Simulation summary

formula	space group	theory	remark	energy of formation [eV/atom]
Sc5Ag4In	P4/mmm	DFT (PBEsol)	-	-0.34
ZnIn4P4S	R3m	SCAN	doubtful: it includes the strain energy of another functional's geometry	-0.42
Lu2Sc3GaN6	Pm	HSE06 hybrid DFT	-	-1.66
TiNbInC	P-3m1	DFT (PBEsol)	-	-0.65